Computed values

We ran transition-state theory on HSE06-D3(BJ)//r2SCAN+rVV10 on (1,3-cyclohexadiene)(p-cymene)ruthenium adsorbed on a full inhibitor layer of acetic acid (bound by AcOH + OH* → C2H3O2* + H2O; 3.4 per nm²) on amorphous SiO2 surface with an OH density of 4.1 nm⁻² (1.45 nm² surface unit cell, gas-phase pressure of 10 Pa) (remark: not checked against measurements; one patch of a glass that a learned potential made; the slab has a lower form; with estimated vibrations) and found that its log10 θeq of the intact molecule at 250 °C, neglecting reactions is -7.0.

When tetrakis(ethylmethylamido)hafnium adsorbed on a full inhibitor layer of acetic acid (bound by AcOH + OH* → C2H3O2* + H2O; 6.7 per nm²), less one molecule per cell, on amorphous HfO2 with 6.7 OH per nm² (1.19 nm² cell, gas at 10 Pa) is calculated with transition-state theory on rev-vdW-DF2//r2SCAN+rVV10 (remark: not checked against measurements; crowded by its periodic images; one patch of a glass that a learned potential made; with estimated vibrations), the log10 θeq of the intact molecule at 250 °C, neglecting reactions is -13.8.

When 1,3-dimethylimidazol-2-ylidene adsorbed on bare Cu(111) (0.88 nm² cell, gas at 10 Pa) is calculated with transition-state theory on optB88-vdW//r2SCAN+rVV10 (remark: not checked against measurements), the log10 θeq of the intact molecule at 250 °C, neglecting reactions is 0.0.

When tricarbonyl(trimethylenemethane)ruthenium adsorbed on a full inhibitor layer of butyltrihydroxysilane (bound by Si(nBu)(OH)3 + NH2* → SiC4H11O3* + NH3; 3.4 per nm²), less one molecule per cell, on amorphous Si3N4 with surface densities of 4.3 NH2 and 4.3 NH per nm² (1.16 nm² surface unit cell, gas-phase pressure of 10 Pa) is calculated with transition-state theory on rev-vdW-DF2//r2SCAN+rVV10 (remark: not checked against measurements; one patch of a glass that a learned potential made; the reference layer relaxed to a lower form; the slab has a lower form; with estimated vibrations), the log10 θeq of the intact molecule at 250 °C, neglecting reactions is -8.3.

We ran transition-state theory on ωB97M-V//r2SCAN+rVV10 on aniline adsorbed on GaN(0001) with 75% of the surface Ga atoms bearing OH and 25% bearing H2O (1.05 nm² surface unit cell, gas-phase pressure of 10 Pa) (remark: not checked against measurements; the polar slab has an unscreened field; the slab has a lower form) and found that its log10 θeq of the intact molecule at 250 °C, neglecting reactions is -7.1.

We ran transition-state theory on rev-vdW-DF2//r2SCAN+rVV10 on tricarbonyl(trimethylenemethane)ruthenium adsorbed on a full inhibitor layer of 3-hexyne (bound by hexyne → C6H9* + ½ H2; 2.8 per nm²), less one molecule per cell, on pristine (100) surface of TiN (1.78 nm² surface unit cell, gas-phase pressure of 10 Pa) (remark: not checked against measurements; its electronic state is in doubt; with estimated vibrations) and found that its log10 θeq of the intact molecule at 250 °C, neglecting reactions is -8.8.

We ran transition-state theory on r2SCAN+rVV10 on MoO2Cl2 adsorbed on a full inhibitor layer of acetylacetone (enol) (bound by Hacac + OH* → C5H7O2* + H2O; 3.0 per nm²), less one molecule per cell, on m-ZrO2(-111) hydroxylated with 4.5 bridging OH nm⁻² (1.33 nm² surface unit cell, gas-phase pressure of 10 Pa) (remark: not checked against measurements; the reference layer relaxed to a lower form; with estimated vibrations) and found that its log10 θeq of the intact molecule at 400 °C, neglecting reactions is -4.6.

We ran transition-state theory on optB88-vdW//r2SCAN+rVV10 on tricarbonyl(trimethylenemethane)ruthenium adsorbed on bare (001) face of TiSi2 in the C54 structure (Strukturbericht notation) (1.57 nm² surface unit cell, gas-phase pressure of 10 Pa) (remark: not checked against measurements; the slab has a lower form) and found that its log10 θeq of the intact molecule at 250 °C, neglecting reactions is 0.0.

When (2,4-dimethylpentadienyl)(ethylcyclopentadienyl)ruthenium adsorbed on a full inhibitor layer of aniline (bound by aniline → C6H6N* + ½ H2; 1.9 per nm²) on Ru (0001), bare (1.57 nm² surface unit cell, gas-phase pressure of 10 Pa) is calculated with transition-state theory on r2SCAN+rVV10 (remark: not checked against measurements; with estimated vibrations), the log10 θeq of the intact molecule at 250 °C, neglecting reactions is -5.4.

We ran transition-state theory on rev-vdW-DF2//r2SCAN+rVV10 on H2O adsorbed on a full inhibitor layer of butanal (bound by butanal → C4H7O* + ½ H2; 4.0 per nm²) on W (110), bare (1.48 nm² surface unit cell, gas-phase pressure of 10 Pa) (remark: r2SCAN+rVV10 missed its lab check on layers' densities and losses) and found that its log10 θeq of the intact molecule at 250 °C, neglecting reactions is -7.3.

When RuO4 adsorbed on native copper oxide modeled as Cu2O(100) with 5.6 bridging OH nm⁻² (1.43 nm² surface unit cell, gas-phase pressure of 10 Pa) is calculated with transition-state theory on rev-vdW-DF2//r2SCAN+rVV10 (remark: not checked against measurements; an electron probably moves on adsorption; its electronic state is in doubt), the log10 θeq of the intact molecule at 250 °C, neglecting reactions is 0.0.

When bis(ethylbenzene)molybdenum adsorbed on a full inhibitor layer of (dimethylamino)trimethylsilane (bound by SiMe3(NMe2) + H* → SiC3H9* + C2H7N; 2.7 per nm²) on amorphous Al2O3 surface with an OH density of 7.2 nm⁻² (1.11 nm² surface unit cell, gas-phase pressure of 10 Pa) is calculated with transition-state theory on HSE06-D3(BJ)//r2SCAN+rVV10 (remark: not checked against measurements; crowded by its periodic images; one patch of a glass that a learned potential made; the slab has a lower form; with estimated vibrations), the log10 θeq of the intact molecule at 250 °C, neglecting reactions is -6.6.

We ran transition-state theory on r2SCAN+rVV10 on tetrakis(dimethylamido)hafnium adsorbed on a full inhibitor layer of acetylacetone (enol) (bound by Hacac → C5H7O2* + ½ H2; 2.7 per nm²) on Co (0001), bare (1.47 nm² surface unit cell, gas-phase pressure of 10 Pa) (remark: not checked against measurements; with estimated vibrations) and found that its log10 θeq of the intact molecule at 250 °C, neglecting reactions is -8.9.

We ran transition-state theory on optB88-vdW//r2SCAN+rVV10 on tetrakis(dimethylamido)hafnium adsorbed on a full inhibitor layer of 3-hexyne (bound by hexyne → C6H9* + ½ H2; 3.3 per nm²) on bare Mo(110) (1.54 nm² cell, gas at 10 Pa) (remark: not checked against measurements; with estimated vibrations) and found that its log10 θeq of the intact molecule at 250 °C, neglecting reactions is -7.3.

When (1-ethyl-1,4-cyclohexadiene)(ethylbenzene)ruthenium adsorbed on amorphous TiO2 surface with an OH density of 4.1 nm⁻² (1.46 nm² surface unit cell, gas-phase pressure of 10 Pa) is calculated with transition-state theory on HSE06-D3(BJ)//r2SCAN+rVV10 (remark: not checked against measurements; crowded by its periodic images; one patch of a glass that a learned potential made), the log10 θeq of the intact molecule at 250 °C, neglecting reactions is -0.1.

We ran transition-state theory on r2SCAN+rVV10 on tetrakis(dimethylamido)hafnium adsorbed on a full inhibitor layer of 3-hexyne (bound by hexyne → C6H9* + ½ H2; 3.0 per nm²), less one molecule per cell, on Pt (111), bare (1.67 nm² surface unit cell, gas-phase pressure of 10 Pa) (remark: not checked against measurements; with estimated vibrations) and found that its log10 θeq of the intact molecule at 250 °C, neglecting reactions is -5.1.